Computed values

With HSE06, we obtain for AgCs2F6Ti in Fm-3m, no. 225 a net moment of 0.10 μB per atom.
Calculations on B2NiO6Pb2 in P21/c, no. 14 with r2SCAN yield a net moment of 0.00 μB per atom.